Calculated properties

Within hybrid DFT (HSE06), an O atom (bonded to 1 Hf at 2.00 Å and 3 La at 2.51 to 2.63 Å; 1.3 Å into the amorphous La2O3 from the interface) in a stack of amorphous La2O3 on amorphous HfO2 (remark: one small model of the interface) is found to have an intrinsic-atomic-orbital (IAO) charge of O (ground state) of -0.75 e.
An O atom (bonded to 3 Ge at 1.85 to 1.95 Å; 1.9 Å from the defect's centre; 1.0 Å into the Ge from the interface) at a Ge dangling bond (backed by two O and one Ge) (charge +1; 0.2 Å into the amorphous GeO2 from the interface) in a stack of GeO$_2$-covered Ge(001) (model #2) was studied in hybrid DFT (HSE06) (remark: one small model of the interface), where its intrinsic-atomic-orbital (IAO) charge of O (ground state) equals -0.78 e.
Within hybrid DFT (HSE06), an O atom (bonded to 2 Si at 1.60 to 1.62 Å with an angle of 143°; 3.8 Å from the defect's centre; 0.1 Å into the Si from the interface) at N on Si's site with added H (charge 0; 3.5 Å into the Si from the interface) in a stack of SiO$_2$-covered Si(001) (remark: one small model of the interface) is found to have an intrinsic-atomic-orbital (IAO) charge of O (ground state) of -0.92 e.
Within hybrid DFT (HSE06), an O atom (bonded to 1 Si at 1.59 Å and 1 Ga at 1.84 Å with an angle of 145°; 1.0 Å into the amorphous Al2SiO5 from the interface at the Ga face (0001) of GaN) in a stack of Al$_2$SiO$_5$ on (0001)-oriented GaN (remark: one small model of the interface) is found to have an intrinsic-atomic-orbital (IAO) charge of O (ground state) of -0.85 e.
An O atom (bonded to 1 H at 0.97 Å and 1 Si at 1.60 Å with an angle of 125°; bonded to the added H; 1.2 Å into the amorphous SiO2 from the interface at the C face (000-1) of 4H-SiC) at interstitial H (charge 0; spin moment 1 μB; 1.0 Å into the amorphous SiO2 from the interface at the C face (000-1) of 4H-SiC) in a stack of nitrided 4H-SiC/SiO$_2$ stack with (0001) and (000-1) interfaces was studied in hybrid DFT (HSE06) (remark: one small model of the interface; the H stays a proton, with its electrons on the stack's own atoms), where its intrinsic-atomic-orbital (IAO) charge of O (ground state) equals -0.83 e.
Within hybrid DFT (HSE06), an O atom (bonded to 1 Ga at 1.92 Å, 1 In at 2.17 Å and 2 Zn at 2.21 to 2.29 Å; 6.4 Å into the amorphous InGaZn4O7 from the interface) in a stack of amorphous Al$_2$O$_3$ film on amorphous InGaZn$_4$O$_7$ (remark: one small model of the interface) is found to have an intrinsic-atomic-orbital (IAO) charge of O (ground state) of -0.96 e.
Within hybrid DFT (HSE06), an O atom (bonded to 2 Si at 1.60 to 1.70 Å with an angle of 152°; 2.3 Å from the defect's centre; 1.0 Å into the amorphous SiO2 from the Si/SiO2 interface at the channel's upper face) at interstitial H (charge -1; 0.9 Å into the amorphous SiO2 from the Si/SiO2 interface at the channel's upper face) in a stack of HfO$_2$-on-SiO$_2$ dielectric stack on the (001) surface of silicon (remark: one small model of the interface) is found to have an intrinsic-atomic-orbital (IAO) charge of O (ground state) of -0.93 e.
Within hybrid DFT (HSE06), an O atom (bonded to 3 Al at 1.77 to 1.86 Å; 3.3 Å from the defect's centre; 2.4 Å into the amorphous Al2O3 from the interface) at an O vacancy with added 2 H (charge +2; 0.9 Å into the amorphous InGa3Zn2O8 from the interface) in a stack of amorphous Al$_2$O$_3$ film on amorphous InGa$_3$Zn$_2$O$_8$ (remark: one small model of the interface; includes a wider rearrangement of the stack) is found to have an intrinsic-atomic-orbital (IAO) charge of O (ground state) of -0.89 e.